{"compound": "tungsten dinitride (WN2)", "space_group": "P6422", "system": "(11-20) face, 6.8 Å film", "method": "HISS+SOC", "ionization potential [eV]": 5.67}
{"compound": "TiRh2Al", "space_group": "I4/mmm", "system": "(100) face, 6.2 Å film", "method": "DFT (PBEsol)", "work function φ [eV]": 4.52}